DFT results

formula & space group & system & theory & remark & me* [m₀] \\
\hline
C24H16S2 & P21/c & at 1.5 GPa & LDA & - & 2.09 \\
MgPbAsO4F & C2/c & - & PBEsol & - & 1.01 \\
Ba2InGaO5 & Cm & -0.5% biaxial strain in the (001) plane & mBJ & - & 0.45 \\
Sc6MoO12 & R-3 & - & LDA & doubtful & 3.89 \\
AlLiSe2 & I-42d & - & HSE06 & - & 0.39 \\
Ga2AlAs3 & Cm & - & PBEsol & - & 0.06 \\
Ir5Ta4P5 & I-4 & at 4 GPa & HSE06 & doubtful & 0.49 \\
BaGe3Te4 & Pm & -0.75% biaxial strain in the (100) plane & r2SCAN & - & 0.28 \\
NbCu3Se3Te & R3m & - & SCAN & - & 1.05 \\
CoNaCl3 & Cmc21 & - & r2SCAN+D3(BJ) & - & 3.62 \\
PbSnCaSrTe4 & P2/m & +1% uniaxial strain along [010] & PBEsol & - & 0.18 \\
Ge4Sb2S7 & R-3m & -1% uniaxial strain along [1-100] & r2SCAN+rVV10 & - & 0.24 \\
SnLi2O3 & Cmc21 & - & PBEsol & - & 0.44 \\
C4H5F3O3 & P-1 & at 6 GPa & rVV10 & doubtful & 4.18 \\
CH3N3O2Se & P-1 & +1.6% biaxial strain in the (010) plane & rVV10 & - & 2.58 \\
C6H6BrN & P21/m & - & PBEsol+D3 & doubtful & 4.52 \\